Calculated properties

| Crystal | Space group | Method | Remark | Result |
|---|---|---|---|---|
| AlGaMgSe₂Te₂ | C2 | MS2 | doubtful | harmonic mean of the directional hole effective masses 0.399 m_0 |
| Ba₂Bi₂Mg | Cmc2₁ | DFT-r2SCAN | - | harmonic mean of the directional hole effective masses 0.259 m_0 |
| ordered MgGa₀.₅AlIn₀.₅O₄ | Cm | BEEF-vdW | doubtful | harmonic mean of the directional hole effective masses 2.066 m_0 |
| Al₂Cu₄InS₄ScSe₄ | C2 | DFT-r2SCAN | - | harmonic mean of the directional hole effective masses 0.912 m_0; ΔH_mix relative to Cu₂InAlS₂Se₂ (C2) and Cu₂ScAlS₂Se₂ (C2) 0.324 meV atom⁻¹ |